Simulation summary

Sc4ZnZr (110) (#123), t_film = 4.5 Å by r2SCAN+D3(BJ)-ATM -> electronic density of states near the Fermi level (within about 0.2 eV) 1.328 states/eV per atom
GaLaPd (#189) by r2SCAN+rVV10+SOC -> electronic density of states near the Fermi level (within about 0.2 eV) 0.631 states/eV per atom
Ta2Te3 (#12) by HSE06+D3(BJ) -> electronic density of states near the Fermi level (within about 0.2 eV) 0.256 states/eV per atom
GeNiRh2 (110) (#225), t_film = 6.2 Å by HSE06 (remark: doubtful: the cells may be in different spin or electronic states, so their differences needn't come from the stated change) -> electronic density of states near the Fermi level (within about 0.2 eV) 0.207 states/eV per atom, near-E_F spin polarization 23.19 %, maximum site-projected spin moment 1.373 Bohr magnetons
RuIn3, (100) film, about 7 Å thick, with Ga for the outermost In by PBEsol -> electronic density of states near the Fermi level (within about 0.2 eV) 0.319 states/eV per atom
Mg2ScSn3 (100) (#65), t_film = 4.5 Å by r2SCAN (remark: doubtful) -> electronic density of states near the Fermi level (within about 0.2 eV) 0.749 states/eV per atom
Sc6Sn2O (P-3m1), (0001) surface, 20.4 Å film by r2SCAN -> electronic density of states near the Fermi level (within about 0.2 eV) 1.181 states/eV per atom
Sc3Ni2Ga (P4/mmm), (110) surface, 6.7 Å film by LDA -> electronic density of states near the Fermi level (within about 0.2 eV) 0.728 states/eV per atom
Ga2Mg6N (111) (#225), t_film = 19.8 Å by r2SCAN -> electronic density of states near the Fermi level (within about 0.2 eV) 0.385 states/eV per atom
Al3Ca3Ge2Pd (10-10) (#189), t_film = 12.0 Å by WC -> electronic density of states near the Fermi level (within about 0.2 eV) 0.543 states/eV per atom
Ti4CuSi4 (C2/m), (010) surface, 5.4 Å film by SG4 -> electronic density of states near the Fermi level (within about 0.2 eV) 1.054 states/eV per atom
Al5GaLa2 (010) (#38), t_film = 16.5 Å by r2SCAN+SOC (remark: doubtful) -> electronic density of states near the Fermi level (within about 0.2 eV) 0.454 states/eV per atom